With r2SCAN+rVV10, we obtain for tetragonal P42/nmc Hf$_{0.5}$Zr$_{0.5}$O$_{2}$ with Er substituting 12.5% of the cation sites and charge-compensating vacancies on 3.12% of the O sites (cell and ions relaxed to zero stress, single Hf$_{14}$Zr$_{14}$Er$_{4}$O$_{62}$ SQS cell) a mean Z* of Er of 3.95 e, a mean Z* of Hf of 5.23 e, a mean Z* of Zr of 5.37 e and a mean Z* of O of -2.65 e.
With r2SCAN+rVV10, we obtain for HfO$_{2}$ with the monoclinic P21/c structure, Er acceptors on 18.8% of the cation sublattice, O-site vacancies (4.69%) providing charge compensation (cell and ions relaxed to zero stress, single Hf$_{26}$Er$_{6}$O$_{61}$ SQS cell) a mean Z* of Er of 3.84 e, a mean Z* of Hf of 5.03 e and a mean Z* of O of -2.52 e.
Calculations on polar orthorhombic ZrO$_{2}$ (space group 29) with cation-site Er at 6.25% and compensating O vacancies on 1.56% of the O sublattice ((001) growth plane, -2% biaxial strain, disorder represented by a single quasi-random Zr$_{30}$Er$_{2}$O$_{63}$ supercell) with r2SCAN+rVV10 yield a mean Z* of Er of 3.96 e, a mean Z* of Zr of 5.35 e and a mean Z* of O of -2.67 e.
Calculations on tetragonal P42/nmc HfO$_{2}$ with Er substituting 12.5% of the cation sites and charge-compensating vacancies on 3.12% of the O sites (cell and ions relaxed to zero stress, single Hf$_{28}$Er$_{4}$O$_{62}$ SQS cell) with r2SCAN+rVV10 (remark: the tetragonal cell is distorted, and is tetragonal only on average) yield a mean Z* of Er of 3.94 e, a mean Z* of Hf of 5.20 e and a mean Z* of O of -2.60 e.
Calculations on polar orthorhombic (Pca21) Hf0.5Zr0.5O2 with Er on 6.25% of the cation sites and compensating vacancies on 1.56% of the O sites ((001) film at 0% biaxial strain, one quasi-random Hf15Zr15Er2O63 cell) with r2SCAN+rVV10 yield a mean Z* of Er of 3.92 e, a mean Z* of Hf of 5.22 e, a mean Z* of Zr of 5.29 e and a mean Z* of O of -2.63 e.